Calculations on an ordered monolayer of the thiol C12H10S (R-SH → RS* + ½ H2, R = biphenyl-4-yl) on bare Cu(111) (5.21 molecules per nm², 2 per cell) with optB88-vdW on rev-vdW-DF2 geometries (remark: not checked against measurements; noisy by about 0.05 eV) yield a bare-substrate work function of 5.09 eV.